1. In2BiTe [Cmcm], (001) surface, 6.1 Å film: r²SCAN mean distance to the nearest neighbour 2.981 Å, distance between the film's outermost nuclei 4.054 Å, shortest distance between two atoms 2.923 Å